DFT results

Calculations on HfNb2Mo8 (C2/m) with r²SCAN yield an interband imaginary permittivity ε″ at 0.5 eV of 102, an interband imaginary permittivity ε″ at 0.75 eV of 46, an interband imaginary permittivity ε″ at 1 eV of 43, an interband imaginary permittivity ε″ at 1.25 eV of 37, an interband imaginary permittivity ε″ at 1.5 eV of 32 and an interband imaginary permittivity ε″ at 2 eV of 28.
Calculations on Sc2AgS (Cmcm) with r²SCAN yield an interband imaginary permittivity ε″ at 0.5 eV of 81, an interband imaginary permittivity ε″ at 0.75 eV of 38, an interband imaginary permittivity ε″ at 1 eV of 24, an interband imaginary permittivity ε″ at 1.25 eV of 19, an interband imaginary permittivity ε″ at 1.5 eV of 16 and an interband imaginary permittivity ε″ at 2 eV of 8.0.
With r2SCAN+rVV10, we obtain for At4Ba5Si (I4/m, no. 87) an interband imaginary permittivity ε″ at 3 eV of 2.5 and an interband imaginary permittivity ε″ at 5 eV of 3.9.
With r²SCAN, we obtain for Ba2Pt4Ga3Sb (P-4m2) an interband imaginary permittivity ε″ at 3 eV of 7.5 and an interband imaginary permittivity ε″ at 5 eV of 6.5.
Calculations on In2IrNd (Cmcm, no. 63) with r²SCAN yield an interband imaginary permittivity ε″ at 0.5 eV of 44, an interband imaginary permittivity ε″ at 0.75 eV of 29, an interband imaginary permittivity ε″ at 1 eV of 25, an interband imaginary permittivity ε″ at 1.25 eV of 19, an interband imaginary permittivity ε″ at 1.5 eV of 19 and an interband imaginary permittivity ε″ at 2 eV of 20.
With r²SCAN, we obtain for C2Nd2Re (Pnma, no. 62) an interband imaginary permittivity ε″ at 3 eV of 10 and an interband imaginary permittivity ε″ at 5 eV of 7.8.
With r²SCAN, we obtain for ErGe2Ni2 (I4/mmm, no. 139) an interband imaginary permittivity ε″ at 0.5 eV of 53, an interband imaginary permittivity ε″ at 0.75 eV of 32, an interband imaginary permittivity ε″ at 1 eV of 22, an interband imaginary permittivity ε″ at 1.25 eV of 13, an interband imaginary permittivity ε″ at 1.5 eV of 11 and an interband imaginary permittivity ε″ at 2 eV of 9.3.
Calculations on NiRh4W3 (I4/mmm, no. 139) with r²SCAN yield an interband imaginary permittivity ε″ at 0.5 eV of 82, an interband imaginary permittivity ε″ at 0.75 eV of 52, an interband imaginary permittivity ε″ at 1 eV of 53, an interband imaginary permittivity ε″ at 1.25 eV of 52, an interband imaginary permittivity ε″ at 1.5 eV of 41 and an interband imaginary permittivity ε″ at 2 eV of 41.
With r²SCAN, we obtain for Y2Ru3IrGe4 (P-4m2) an interband imaginary permittivity ε″ at 0.5 eV of 28, an interband imaginary permittivity ε″ at 0.75 eV of 29, an interband imaginary permittivity ε″ at 1 eV of 18, an interband imaginary permittivity ε″ at 1.25 eV of 12, an interband imaginary permittivity ε″ at 1.5 eV of 11 and an interband imaginary permittivity ε″ at 2 eV of 14.
Calculations on Rh2Ir3S8 (C2/m) with r²SCAN yield an interband imaginary permittivity ε″ at 0.5 eV of 22, an interband imaginary permittivity ε″ at 0.75 eV of 16, an interband imaginary permittivity ε″ at 1 eV of 17, an interband imaginary permittivity ε″ at 1.25 eV of 16, an interband imaginary permittivity ε″ at 1.5 eV of 17 and an interband imaginary permittivity ε″ at 2 eV of 13.
With r²SCAN, we obtain for Ba3Cu9Zn2 (Immm, no. 71) an interband imaginary permittivity ε″ at 3 eV of 7.9 and an interband imaginary permittivity ε″ at 5 eV of 4.0.
Calculations on WPt2 (Cmcm) with r²SCAN yield an interband imaginary permittivity ε″ at 3 eV of 32 and an interband imaginary permittivity ε″ at 5 eV of 12.